compound	system	functional	remark	result
slab model of the monoclinic ZrO2 (001) surface (P21/c, free-standing, 6 cation layers)	p(2×1), clean surfaces, 2 substitutional In at Zr sites with 1 O vacancy per 54 Å² cell, dopants in the middle of the film	r²SCAN+rVV10	not checked against measurements; the doped film is only metastable	In solution energy with bixbyite In2O3 as the In source and monoclinic ZrO2 as the sink 0.910 eV per In; absolute change in vacuum-level offset upon doping 0.32 eV
a free-standing (101) film of 6 cation layers cut from tetragonal (P42/nmc) Hf0.5Zr0.5O2	indexed on a 3.6 × 3.6 × 5.2 Å cell, Hf and Zr in alternate planes, bare, doped with 2 In for Hf and 1 O vacancy per 45 Å² cell, dopants in the outermost cation layer	r²SCAN+rVV10	not checked against measurements; includes the doped film's leaving its phase	In solution energy with bixbyite In2O3 as the In source and monoclinic HfO2 as the sink -0.273 eV per In; E_vac offset change vs. undoped film (dopant-side face − far face) 1.86 eV
wurtzite GaN (10-10) slab model (space group P63mc, 6 cation layers, no substrate)	dopants in the second cation layer: 1 In for Ga in a bare 2×1 cell of 33 Å²	one-shot HSE06 on r²SCAN+rVV10 orbitals and geometries	not checked against measurements	solution energy (taking up wurtzite InN and giving off wurtzite GaN) 0.281 eV per In